At the r2SCAN level, cubic thallium manganese chloride shows an elastic constant C33 of 67.6 GPa, an elastic constant C44 of 18.0 GPa and an elastic constant C66 of 18.0 GPa.
According to vdW-DF-cx, alpha-tungsten monoboride (I41/amd) has an elastic constant C33 of 603 GPa, an elastic constant C44 of 230 GPa and an elastic constant C66 of 263 GPa.
At the r2SCAN level, otavite (cadmium carbonate) shows an elastic constant C33 of 107 GPa, an elastic constant C44 of 36.1 GPa and an elastic constant C66 of 46.2 GPa.
At the MS2 level, lead fluorobromide (PbBrF) (P4/nmm) shows an elastic constant C33 of 30.6 GPa, an elastic constant C44 of 19.3 GPa and an elastic constant C66 of 29.8 GPa.
According to B3LYP, c-silicon has an elastic constant C33 of 163 GPa, an elastic constant C44 of 82.9 GPa and an elastic constant C66 of 82.9 GPa. Measurements on Si (Fd-3m) find a C33 of 165.7 GPa (single crystal, literature standard; sample axes, axes 1 and 2 not cube axes) and a C44 of 80 GPa (single crystal, 300 K).
According to B3LYP, η-TiNi3 has an elastic constant C33 of 329 GPa, an elastic constant C44 of 79.4 GPa and an elastic constant C66 of 100 GPa.
According to BLYP, LiSAF (LiSAF) has an elastic constant C33 of 94.0 GPa, an elastic constant C44 of 38.9 GPa and an elastic constant C66 of 29.8 GPa.
At the r²SCAN0 level, thiospinel zinc thiochromite shows an elastic constant C33 of 151 GPa, an elastic constant C44 of 60.4 GPa and an elastic constant C66 of 60.4 GPa.
According to revPBE, rock salt zirconium carbide has an elastic constant C33 of 444 GPa, an elastic constant C44 of 151 GPa and an elastic constant C66 of 151 GPa. In experiments on it, the C44 is 160 GPa (rock salt (B1)).
According to SCAN, dhcp lanthanum (P63/mmc) has an elastic constant C33 of 46.4 GPa, an elastic constant C44 of 11.1 GPa and an elastic constant C66 of 9.8 GPa.
At the r²SCAN0 level, vanadium aluminum carbide MAX phase shows an elastic constant C33 of 358 GPa, an elastic constant C44 of 164 GPa and an elastic constant C66 of 140 GPa.
According to revPBE+D3, β-brass (CuZn) (Pm-3m) has an elastic constant C33 of 154 GPa, an elastic constant C44 of 115 GPa and an elastic constant C66 of 115 GPa. As measured, it has a C44 of 82.4 GPa (bcc, single crystal, ordered).